Computed values

Compound & Symmetry & Method & Result \\
\hline
monoclinic CsIBr$_6$ & C2/m & r2SCAN+rVV10 & density of states effective mass for electrons 2.6 m0; effective DOS N$_c$ (T = 300 K) 1.1e+20 cm^-3; energy separation between the two lowest conduction bands 0.10 eV; hole effective mass m$_h$* 0.70 m0; valence-band density-of-states effective mass 1.4 m0; hole effective density of states (Nv) at 300 K 4.2e+19 cm^-3 \\
rhombohedral ZrNb$_6$Cl$_{18}$ & R$\bar{3}$ & r2SCAN+rVV10 & density of states effective mass for electrons 7.2 m0; effective DOS N$_c$ (T = 300 K) 4.8e+20 cm^-3; energy separation between the two lowest conduction bands 0.00 eV; hole effective mass m$_h$* 10 m0; valence-band density-of-states effective mass 5.7 m0; hole effective density of states (Nv) at 300 K 3.4e+20 cm^-3 \\
SrCoCl4 & I41/a & r2SCAN+U+rVV10 & density of states effective mass for electrons 24 m0; effective DOS N$_c$ (T = 300 K) 2.9e+21 cm^-3; energy distance to the next-lowest conduction band with the same spin orientation 0.00 eV; hole effective mass m$_h$* 14 m0; valence-band density-of-states effective mass 18 m0; hole effective density of states (Nv) at 300 K 1.9e+21 cm^-3 \\
monoclinic K$_2$Ag$_4$S$_3$ & C2/m & r2SCAN meta-GGA & density of states effective mass for electrons 0.32 m0; effective DOS N$_c$ (T = 300 K) 4.6e+18 cm^-3; energy separation between the two lowest conduction bands 1.05 eV; hole effective mass m$_h$* 0.46 m0; valence-band density-of-states effective mass 0.91 m0; hole effective density of states (Nv) at 300 K 2.2e+19 cm^-3 \\
Li2MoOF5 & Cm & r2SCAN+U & density of states effective mass for electrons 15 m0; effective DOS N$_c$ (T = 300 K) 1.5e+21 cm^-3; energy distance to the next-lowest conduction band with the same spin orientation 0.01 eV; opposite-spin CB edge relative to the overall CB minimum 0.62 eV; hole effective mass m$_h$* 15 m0; valence-band density-of-states effective mass 9.6 m0 \\
trigonal Ca$_6$N$_3$IBr$_2$ & P$\bar{3}$m1 & r2SCAN meta-GGA & density of states effective mass for electrons 1.5 m0; effective DOS N$_c$ (T = 300 K) 4.4e+19 cm^-3; energy separation between the two lowest conduction bands 0.06 eV; hole effective mass m$_h$* 4.9 m0; valence-band density-of-states effective mass 6.5 m0; hole effective density of states (Nv) at 300 K 4.1e+20 cm^-3 \\
YScGeO5 & C2/c & r2SCAN meta-GGA & density of states effective mass for electrons 0.48 m0; effective DOS N$_c$ (T = 300 K) 8.5e+18 cm^-3; energy separation between the two lowest conduction bands 0.51 eV; hole effective mass m$_h$* 1.8 m0; valence-band density-of-states effective mass 2.1 m0; hole effective density of states (Nv) at 300 K 7.6e+19 cm^-3 \\
tetragonal VSeI & I$\bar{4}$m2 & r2SCAN+rVV10 & density of states effective mass for electrons 11 m0; effective DOS N$_c$ (T = 300 K) 8.7e+20 cm^-3; energy distance to the next-lowest conduction band with the same spin orientation 0.03 eV; hole effective mass m$_h$* 8.0 m0; valence-band density-of-states effective mass 11 m0; hole effective density of states (Nv) at 300 K 9.7e+20 cm^-3 \\
orthorhombic Rb$_2$H(BH$_4$) & Imm2 & r2SCAN meta-GGA & density of states effective mass for electrons 3.3 m0; effective DOS N$_c$ (T = 300 K) 1.5e+20 cm^-3; energy separation between the two lowest conduction bands 0.35 eV; hole effective mass m$_h$* 6.0 m0; valence-band density-of-states effective mass 13 m0; hole effective density of states (Nv) at 300 K 1.1e+21 cm^-3 \\
Cu2HgSiSe3S & Cm & r2SCAN meta-GGA & density of states effective mass for electrons 0.10 m0; effective DOS N$_c$ (T = 300 K) 8.5e+17 cm^-3; energy separation between the two lowest conduction bands 1.65 eV; hole effective mass m$_h$* 0.74 m0; valence-band density-of-states effective mass 1.6 m0; hole effective density of states (Nv) at 300 K 5e+19 cm^-3 \\
orthorhombic K$_3$AgO$_2$ & Ibam & r2SCAN meta-GGA & density of states effective mass for electrons 0.75 m0; effective DOS N$_c$ (T = 300 K) 1.6e+19 cm^-3; energy separation between the two lowest conduction bands 1.12 eV; hole effective mass m$_h$* 8.5 m0; valence-band density-of-states effective mass 9.7 m0; hole effective density of states (Nv) at 300 K 7.6e+20 cm^-3 \\
triclinic La$_3$NpO$_7$ & P$\bar{1}$ & r2SCAN meta-GGA & density of states effective mass for electrons 8.4 m0; effective DOS N$_c$ (T = 300 K) 6.1e+20 cm^-3; energy distance to the next-lowest conduction band with the same spin orientation 0.10 eV; opposite-spin CB edge relative to the overall CB minimum 0.48 eV; hole effective mass m$_h$* 13 m0; valence-band density-of-states effective mass 4.9 m0 \\
triclinic (NH$_4$)$_2$In$_2$B$_2$P$_4$O$_{16}$(OH)$_2$ & P$\bar{1}$ & r2SCAN meta-GGA & density of states effective mass for electrons 0.61 m0; effective DOS N$_c$ (T = 300 K) 1.2e+19 cm^-3; energy separation between the two lowest conduction bands 1.17 eV; hole effective mass m$_h$* 6.6 m0; valence-band density-of-states effective mass 8.3 m0; hole effective density of states (Nv) at 300 K 6e+20 cm^-3 \\
LiNbO3-type MnTiO$_3$ & - & r2SCAN+U & density of states effective mass for electrons 16 m0; effective DOS N$_c$ (T = 300 K) 1.6e+21 cm^-3; energy distance to the next-lowest conduction band with the same spin orientation 0.00 eV; hole effective mass m$_h$* 6.4 m0; valence-band density-of-states effective mass 20 m0; hole effective density of states (Nv) at 300 K 2.2e+21 cm^-3 \\
KLiTl2Cl8 & I-4 & r2SCAN+rVV10 & density of states effective mass for electrons 0.57 m0; effective DOS N$_c$ (T = 300 K) 1.1e+19 cm^-3; energy separation between the two lowest conduction bands 0.96 eV; hole effective mass m$_h$* 5.8 m0; valence-band density-of-states effective mass 12 m0; hole effective density of states (Nv) at 300 K 9.9e+20 cm^-3 \\
monoclinic CdAl$_4$O$_7$ & C2/c & r2SCAN meta-GGA & density of states effective mass for electrons 0.42 m0; effective DOS N$_c$ (T = 300 K) 6.9e+18 cm^-3; energy separation between the two lowest conduction bands 2.36 eV; hole effective mass m$_h$* 2.2 m0; valence-band density-of-states effective mass 6.7 m0; hole effective density of states (Nv) at 300 K 4.3e+20 cm^-3 \\
triclinic Sr$_3$YCr$_2$O$_8$ & P1 & r2SCAN+U & density of states effective mass for electrons 8.4 m0; effective DOS N$_c$ (T = 300 K) 6.1e+20 cm^-3; energy distance to the next-lowest conduction band with the same spin orientation 1.67 eV; hole effective mass m$_h$* 3.8 m0; valence-band density-of-states effective mass 8.3 m0; hole effective density of states (Nv) at 300 K 6e+20 cm^-3 \\
ZrNF & P21/c & r2SCAN meta-GGA & density of states effective mass for electrons 1.9 m0; effective DOS N$_c$ (T = 300 K) 6.8e+19 cm^-3; energy separation between the two lowest conduction bands 0.18 eV; hole effective mass m$_h$* 1.0 m0; valence-band density-of-states effective mass 6.2 m0; hole effective density of states (Nv) at 300 K 3.8e+20 cm^-3 \\
TiIBr2 & Amm2 & r2SCAN+U+rVV10 & density of states effective mass for electrons 13 m0; effective DOS N$_c$ (T = 300 K) 1.1e+21 cm^-3; energy distance to the next-lowest conduction band with the same spin orientation 0.00 eV; hole effective mass m$_h$* 3.3 m0; valence-band density-of-states effective mass 7.8 m0; hole effective density of states (Nv) at 300 K 5.5e+20 cm^-3 \\
tetragonal Al$_2$CTe & I$\bar{4}$2d & r2SCAN meta-GGA & density of states effective mass for electrons 0.32 m0; effective DOS N$_c$ (T = 300 K) 4.6e+18 cm^-3; energy separation between the two lowest conduction bands 1.03 eV; hole effective mass m$_h$* 0.77 m0; valence-band density-of-states effective mass 2.4 m0; hole effective density of states (Nv) at 300 K 9.1e+19 cm^-3 \\
orthorhombic Cs2NaYSb2 & No. 72 & r2SCAN+rVV10 & density of states effective mass for electrons 1.3 m0; effective DOS N$_c$ (T = 300 K) 3.5e+19 cm^-3; energy separation between the two lowest conduction bands 0.09 eV; hole effective mass m$_h$* 1.1 m0; valence-band density-of-states effective mass 2.0 m0; hole effective density of states (Nv) at 300 K 7.1e+19 cm^-3 \\
(H3O)PF6 & P-1 & r2SCAN+rVV10 & density of states effective mass for electrons 0.59 m0; effective DOS N$_c$ (T = 300 K) 1.1e+19 cm^-3; energy separation between the two lowest conduction bands 2.19 eV; hole effective mass m$_h$* 13 m0; valence-band density-of-states effective mass 12 m0; hole effective density of states (Nv) at 300 K 1.1e+21 cm^-3 \\
triclinic Sr$_2$MnGaS$_5$ & P1 & r2SCAN meta-GGA & density of states effective mass for electrons 3.0 m0; effective DOS N$_c$ (T = 300 K) 1.3e+20 cm^-3; energy distance to the next-lowest conduction band with the same spin orientation 0.00 eV; hole effective mass m$_h$* 14 m0; valence-band density-of-states effective mass 7.8 m0; hole effective density of states (Nv) at 300 K 5.4e+20 cm^-3 \\
triclinic C$_{15}$H$_{12}$F$_2$O$_2$ & P$\bar{1}$ & r2SCAN+rVV10 & density of states effective mass for electrons 11 m0; effective DOS N$_c$ (T = 300 K) 9.4e+20 cm^-3; energy separation between the two lowest conduction bands 0.04 eV; hole effective mass m$_h$* 15 m0; valence-band density-of-states effective mass 12 m0; hole effective density of states (Nv) at 300 K 1.1e+21 cm^-3 \\